Simulation summary

Within r2SCAN, RuTi$_{7}$Al$_{16}$O$_{40}$ (Fmm2, No. 42) is found to have a density of 3.84 g cm⁻³, an E$_{hull}$ (compound itself excluded from the hull) of 43 meV atom⁻¹ and an E$_{coh}$ per atom of 6.46 eV per atom.

K$_{2}$AsP$_{2}$ (Fmmm, No. 69) was studied in optB86b-vdW, where its density equals 2.47 g cm⁻³ and its E$_{hull}$ (compound itself excluded from the hull) equals 14 meV atom⁻¹.

HfIn$_{2}$S$_{3}$ (P2$_{1}$/m, No. 11) was studied in r²SCAN+rVV10, where its density equals 5.76 g cm⁻³, its E$_{hull}$ (compound itself excluded from the hull) equals 30 meV atom⁻¹ and its E$_{coh}$ per atom equals 4.64 eV per atom.

SnGa$_{32}$Ba$_{7}$O$_{56}$ (C2, No. 5) (spin-paired calculation) was studied in r2SCAN, where its density equals 4.89 g cm⁻³ and its E$_{coh}$ per atom equals 5.02 eV per atom.

Co$_{2}$CrTi$_{3}$ (Cmmm, No. 65) (spin-paired calculation) was studied in r2SCAN, where its density equals 6.65 g cm⁻³, its E$_{coh}$ per atom equals 4.67 eV per atom and its DOS(E$_{F}$) equals 0.608 per eV per atom.

Within r²SCAN+rVV10, BaGe (Pnma, No. 62) is found to have a density of 5.45 g cm⁻³, an E$_{hull}$ (compound itself excluded from the hull) of 10 meV atom⁻¹, an E$_{coh}$ per atom of 3.88 eV per atom and a DOS(E$_{F}$) of 0.20 per eV per atom.

(HNO3)(XeF2) (Pnma) was studied in r²SCAN+D4, where its density equals 3.33 g cm⁻³ and its E$_{hull}$ (compound itself excluded from the hull) equals 142 meV atom⁻¹.

Experiment gives VLiO3 (C2/c) a density of 3.0005 g/cm³ (monoclinic). monoclinic VLiO$_{3}$ was studied in r2SCAN, where its density equals 3.03 g cm⁻³, its E$_{hull}$ (compound itself excluded from the hull) equals -4 meV atom⁻¹ and its E$_{coh}$ per atom equals 5.48 eV per atom.

InCuBaS$_{3}$ (Cmcm, No. 63) was studied in r2SCAN, where its density equals 5.13 g cm⁻³, its E$_{hull}$ (compound itself excluded from the hull) equals 46 meV atom⁻¹ and its E$_{coh}$ per atom equals 4.07 eV per atom.

Rh$_{4}$Cr$_{2}$C (P-3m1, No. 164) was studied in r2SCAN, where its density equals 10.44 g cm⁻³, its E$_{hull}$ (compound itself excluded from the hull) equals 126 meV atom⁻¹, its E$_{coh}$ per atom equals 5.20 eV per atom and its DOS(E$_{F}$) equals 0.87 per eV per atom.

In the lab, ThGe (Fm-3m) shows a density of 9.17 g/cm³ (NaCl type, X-ray). NaCl-type ThGe was studied in r2SCAN, where its density equals 8.95 g cm⁻³, its E$_{coh}$ per atom equals 5.82 eV per atom and its DOS(E$_{F}$) equals 0.235 per eV per atom.

Within r2SCAN, Zr$_{4}$HfC$_{4}$ (P-1, No. 2) is found to have a density of 7.55 g cm⁻³, an E$_{hull}$ (compound itself excluded from the hull) of 1 meV atom⁻¹, an E$_{coh}$ per atom of 7.60 eV per atom and a DOS(E$_{F}$) of 0.25 per eV per atom.

Within r2SCAN, Zn$_{2}$Zr$_{4}$O (C2/m, No. 12) is found to have a density of 6.92 g cm⁻³, an E$_{hull}$ (compound itself excluded from the hull) of 26 meV atom⁻¹, an E$_{coh}$ per atom of 5.09 eV per atom and a DOS(E$_{F}$) of 0.87 per eV per atom.

double perovskite TaAlCa$_{2}$O$_{6}$ was studied in r2SCAN, where its density equals 5.76 g cm⁻³, its E$_{hull}$ (compound itself excluded from the hull) equals -31 meV atom⁻¹ and its E$_{coh}$ per atom equals 6.64 eV per atom.

TiMgSr$_{3}$O$_{6}$ (R-3c, No. 167) (spin-paired calculation) was studied in r2SCAN, where its density equals 4.82 g cm⁻³ and its E$_{coh}$ per atom equals 5.78 eV per atom.

Within r2SCAN, Y2Ga3Al3(BO3)8 (P1) is found to have a density of 4.19 g cm⁻³, an E$_{hull}$ (compound itself excluded from the hull) of 5 meV atom⁻¹ and an E$_{coh}$ per atom of 6.47 eV per atom.